DFT results

trigonal NiGeTeO6 [No. 163]
functional: r2SCAN+U
net spin moment: 0.00 μB/atom

HfPd6Ga [P4/mmm]
functional: r²SCAN
plasma energy: 3.69 eV
root mean square (RMS) electron velocity on the Fermi surface: 5.27 ×10⁵ m/s
resistivity–mean free path product (ρλ): 21.7 ×10⁻¹⁶ Ω m²
minimum unscreened plasma frequency: 3.61 eV
maximum plasma frequency: 3.86 eV
product of bulk resistivity and mean free path (ρ_0λ) along the optimal axis: 19.8 ×10⁻¹⁶ Ω m²